Calculated properties

- MnS6Ti2 [#164]: r2SCAN+rVV10 in-plane electron effective mass m*_ab 0.53 mₑ, electron effective mass along the c axis 5.5 mₑ
- LiCuHfSeS2 [Cmcm]: r²SCAN effective mass of electrons along the crystallographic a axis 0.24 mₑ, electron effective mass along the c axis 2.6 mₑ, m_e* along b 3.0 mₑ
- KHgP3O9 [P212121]: r²SCAN effective mass of electrons along the crystallographic a axis 0.67 mₑ, m_e* along b 0.98 mₑ, electron effective mass along the c axis 1.1 mₑ
- Br2H5N [#44]: r2SCAN+rVV10 electron effective mass along the c axis 0.26 mₑ, effective mass of electrons along the crystallographic a axis 0.49 mₑ, m_e* along b 0.54 mₑ